PBEsol on HSE06 geometries predicts that a complex of N incorporated on the O sublattice and F incorporated on the O sublattice in indium gallium zinc oxide [P2/m] (Ga and Zn ordered in rows, charge +1, spin 1/2, on the O site with 2 Ga and 2 Zn at a mean 2.03 Å and the O site with 3 In and 1 Zn at a mean 2.12 Å, about Cs symmetry, nucleus: F with 1 Zn at 2.20 Å and 3 In at 2.29 to 2.30 Å, part of the defect, 2.86 Å from the atom with the most spin) has a spin density integrated over the atom's Voronoi cell of 0.008 electrons.

PBEsol predicts that Ti2Ni-type Hf$_2$Co (r2SCAN-relaxed structure) has a ballistic conductance per unit area across the (001) plane of 0.269 ×10¹⁵ S/m², a ballistic conductance per unit area across the (110) plane of 0.294 ×10¹⁵ S/m² and a ballistic conductance per unit area across the (111) plane of 0.311 ×10¹⁵ S/m².

r2SCAN+rVV10 predicts that Mg/Zr co-substituted wurtzite Al$_{0.75}$Sc$_{0.25}$N with cation-site fractions of 4.17% Mg and 4.17% Zr (stress-free, Al$_{32}$Sc$_{12}$Zr$_2$Mg$_2$N$_{48}$ SQS supercell, one configuration) (remark: this method missed its lab check) has a squared thickness-mode coupling factor k_t² of 18.6 %.

B2GP-PLYP-D3(BJ)//ωB97X-D3(BJ) gives the gas-phase dissociative ionization e⁻ + In(O2CH)2 → In(O2CH) + O2CH⁺ (rearranged) + 2 e⁻ (remark: not checked against measurements) a thermochemical threshold at 0 K of 9.60 eV.

r2SCAN gives a Hf atom (bonded to 5 O at 1.97 to 2.27 Å and 1 N at 2.17 Å; 2.2 Å into the amorphous HfO2 from the electrode's outer plane) in a stack of TiN(001)/a-HfO$_2$/a-SiO$_2$/TiN(001) with 1.7 nm⁻² of excess O (remark: one small model of the interface) a ground-state Bader charge of Hf of 2.61 e and an electron gain on the core-hole atom in bands within about 1 eV of the Fermi level of 0.51.

ωB97M-V//ωB97X-D3(BJ) gives the gas-phase dissociation SiHMe2⁻ → SiMe2⁻ + H (remark: not checked against measurements) a ΔE of dissociation at 0 K of 3.35 eV.

r2SCAN+rVV10 predicts that atomic F adsorbed on hydroxylated tetragonal SrTiO3(001), SrO-ended, with 3.3 OH that bridge two Sr and 3.3 lattice OH per nm² (surface coverage 0.83 /nm²) (remark: not checked against measurements; the real surface's reconstruction is left out; the surface is metastable, as it has a lower form; a bond of the surface opens) has an adsorption energy, negative when adsorption is favourable of -3.05 eV and a ΔE$_{ads}$ relative to ½ F$_2$(g) of -2.19 eV.

ωB97M-V/SMD//B3LYP-D4 predicts that the aqueous cleavage of the Si-H bond of Si(SiH3)(CH3)(OH)-H (a cluster model of silicon with carbon) by HF2⁻ (3 extra explicit H2O, [etchant] = 1 M, associative pathway) (remark: this method missed its lab check; the change with temperature is unreliable) has a free energy of activation ΔG$_{act}$ (80 °C, max. rise from reactants or any prior minimum) of 70.0 kJ/mol and a per-bond log10 TST rate (rate in s⁻¹) for 1 M etchant at T = 80 °C of 2.5.

HSE06 on r2SCAN geometries gives an O atom (bonded to 3 In; 3.36 Å from the defect) at an O vacancy (charge 0; the missing O was bonded to 4 In; nearest metals In at 1.8 Å, In at 2.0 Å, In at 2.6 Å, In at 3.0 Å and In at 3.7 Å) in amorphous In2O3 (remark: such values missed their lab check; a learned potential made the glass; it may ionize in a larger cell) a C_Q(¹⁷O) of 6.01 MHz.

PBE0-D3(BJ)//ωB97X-D3(BJ) gives gas-phase negative ion formation via e⁻ + GeH$_2$(NH$_2$)$_2$ → GeH(NH$_2$)$_2$⁻ + H (remark: not checked against measurements) a thermochemical threshold at 0 K of 1.98 eV.

r2SCAN ΔSCF on r2SCAN+rVV10 geometries predicts that a C atom (in C9H17N2O3Zr; bonded to H, 2 C and Zr; C-C 1.41 to 1.52 Å, C-Zr 2.50 Å; one of 2 alike) of the adsorbed product of the step O-Zr(C5H5)(NMe2)2* + O3 → O-Zr(NMe2)2(C5H5O3)* (earlier: ZrCp(NMe2)3 binds at O-H and loses NMe2 as HNMe2) on surface-hydroxylated m-ZrO$_2$($\bar{1}$11) (4.5 OH_br/nm²) (at a coverage of 0.75/nm²) (remark: its lab check passed, but had no case like this; the product may have lower forms) has an E$_B$(C 1s) (adsorbate-free surface E$_{vac}$ = 0, calibrated to one experimental line) of 288.46 eV.

LC-ωPBE-D3(BJ)/SMD//B3LYP-D4 gives the aqueous cleavage of the Si-O bond of Si(OSiH3)2F-OSiH3 (a cluster model of SiO2) by HF with acetic acid (3 further explicit waters, etchant at 1 mol/L, its parts already together, associative path) (remark: this method missed its lab check) a free energy of activation ΔG$_{act}$ (25 °C, max. rise from reactants or any prior minimum) of 47.8 kJ/mol and a base-10 logarithm of the per-bond Eyring rate in s⁻¹ at 25 °C and a pre-associated etchant concentration of 1 mol L⁻¹ of 4.4.

RPBE//rev-vdW-DF2 predicts that the reaction Mo(PhEt)2* + O* → Mo(cyclo[C(CHCH3)CHCHCHCHCH])(PhEt)* + OH* on Mo(321) (PhEt: ethylbenzene) (remark: this method puts whole depositions too far uphill; close to its periodic image, so may depend on the cell's size) has a reaction energy with each species adsorbed separately of 0.56 eV.

LDA + Kubo-Greenwood on PBEsol geometries gives randomly placed interstitial B atoms in ruthenium metal [P6$_3$/mmc] (c = 3.1/100 per lattice site, no phonons, direction-averaged) (remark: not checked against measurements) a residual (zero-temperature) resistivity of 8.0 μΩ-cm and a specific residual resistivity of the defects ρ$_0$/c of 2.6 μΩ cm per % of sites.

LAK on r2SCAN geometries predicts that a Ga atom (bonded to 4 O; to 5 O without the defect; 3.89 Å from the defect) at an O vacancy (charge +2; the missing O was bonded to 2 In, 1 Ga and 1 Zn; nearest metals Zn at 1.9 Å, Ga at 2.0 Å, In at 2.4 Å, In at 2.6 Å and Ga at 3.3 Å) in amorphous mixed oxide of indium, gallium and zinc in the atomic proportions 2:1:2 (remark: such values missed their lab check; a learned potential made the glass) has a ⁷¹Ga quadrupole coupling constant (C_Q) of -21.7 MHz.

B3LYP-D4/C-PCM predicts that the second transition state in the aqueous cleavage of the Si-Cl bond of Si(OH)3-Cl by F⁻ (3 further explicit waters, etchant at 1 mol/L, associative path; at this point: Si-Cl breaks) has a silicon–chlorine separation along the bond to the leaving group of 2.575 angstrom and an imaginary-mode frequency ν$_i$ (magnitude) of 88 cm-1.

ωB97X-D3(BJ) predicts that gaseous MnMe2 (name: dimethylmanganese) has a vibrational zero-point energy of 1.858 eV.

r2SCAN+rVV10 gives an unsupported 12-cation-layer (001) slab cleaved from ferroelectric o-Hf$_{0.5}$Zr$_{0.5}$O$_2$ (Pca21) (c-axis polarization, plane-by-plane Hf/Zr alternation, 1 extra F⁻ on the + surface and as many F in place of O on the − surface per 26 Å² cell) (remark: not checked against measurements) an avg. F bond length (F CN = 2, negative polar face) of 2.14 angstrom, a mean Bader charge q$_B$ of fluorine with 2 cation neighbours at the negatively polarised face of -0.77 e, an avg. O bond length (O CN = 2, negative polar face) of 1.98 angstrom, a mean Bader charge q$_B$ of oxygen with 2 cation neighbours at the negatively polarised face of -1.20 e, an avg. O bond length (O CN = 3, negative polar face) of 2.17 angstrom and a mean Bader charge q$_B$ of oxygen with 3 cation neighbours at the negatively polarised face of -1.35 e.

harmonic transition-state theory on r2SCAN+rVV10//rev-vdW-DF2 predicts that Ti(CH$_3$CH(CH$_2$)CH$_3$)F$_3$* → TiF$_3$* + CH$_3$CH(CH$_2$)CH$_3$* on the Al-terminated Al$_3$Ti(110) surface (remark: the same calculation in rev-vdW-DF2 missed its lab check on barriers; the saddle has no imaginary mode on a rigid slab; the program warned about an electronic state) has a log10(k$_f$/s⁻¹) at 200 °C of 4.3, a log10(k$_f$/s⁻¹) at 300 °C of 5.9 and a log10(k$_f$/s⁻¹) at 400 °C of 7.0.

LDA gives antipolar orthorhombic (Pbca) HfO$_2$ doped with 9.38 cat.% Co, charge-compensated by oxygen vacancies on 4.69% of the O sites (stress-free, Hf$_{29}$Co$_3$O$_{61}$ SQS supercell, one configuration) (remark: not checked against measurements; a structure wasn't relaxed in its final electronic state) a calculated E$_g$ (counting any defect levels) of 0.03 eV.

r2SCAN predicts that a complex of Sr incorporated on the Hf sublattice and N incorporated on the O sublattice in monoclinic hafnium dioxide (charge +3, at a 3-fold site of O, C1 symmetry, local vibrational mode: the highest of 2, mainly a stretch of O-N) (remark: its lab check passed, but had no case like this) has a mode frequency (harmonic) of 1314 cm-1, a harmonic frequency ω with nitrogen-15 substituted for the defect's nitrogen-14 atom of 1288 cm-1 and a harmonic frequency ω with an O atom 1.25 Å away from the defect's N labeled as ¹⁸O instead of ¹⁶O of 1287 cm-1.

DD-PBE0 predicts that H_i in a-In-Zn-O (In:Zn = 1:2) (remark: a learned potential made the glass; not checked against measurements; leaves out levels buried in the valence band; some of its traps are shallow in r2SCAN, and may ionise in a larger cell) has a standard deviation over sites of the filled Kohn-Sham defect level (charge -1, as a hydroxyl beside two trapped electrons) of 0.45 eV.

harmonic transition-state theory on optB88-vdW//rev-vdW-DF2 gives Cl transfer from adsorbed SiClN(C(CH$_3$)(NCH(CH$_3$)$_2$))(CH(CH$_3$)$_2$) to the Ni/Si-terminated NiSi(111) surface (forming SiN(C(CH$_3$)(NCH(CH$_3$)$_2$))(CH(CH$_3$)$_2$)* and Cl*) (remark: the same calculation in rev-vdW-DF2 missed its lab check on barriers; the surface itself rearranges) a log10(k$_f$/s⁻¹) at 200 °C of 9.6, a log10(k$_f$/s⁻¹) at 300 °C of 10.2 and a log10(k$_f$/s⁻¹) at 400 °C of 10.6.

HSE06 on r2SCAN geometries predicts that an O atom (bonded to 3 In and 1 Zn; 3.77 Å from the defect) at interstitial H (charge -1; as a hydroxyl; nearest metals In at 2.3 Å, Zn at 2.4 Å, In at 2.5 Å, Zn at 2.5 Å and In at 2.7 Å) in amorphous In-Ga-Zn oxide (In:Ga:Zn = 4:1:1) (remark: such values missed their lab check; a learned potential made the glass; it may ionize in a larger cell; metals trap two of the electrons, and in HSE06 such forms are almost never as stable as charge +1) has a C_Q(¹⁷O) of 1.72 MHz.